Calculated properties

crystal & space group & method & elastic constant C$_{13}$ [GPa] & elastic constant C$_{33}$ [GPa] & elastic constant C$_{44}$ [GPa] & Drude plasma energy ħω_p averaged over directions [eV] & intraband plasma energy for polarisation parallel to the c axis [eV] & direction-averaged ρλ [10⁻¹⁶ Ω m²] \\
\hline
In1 Ir1 Rh1 Ta1 & I-4m2 & DFT (PBEsol) & 192.8 & 387.4 & 98.91 & 2.708 & 3.985 & 28.11 \\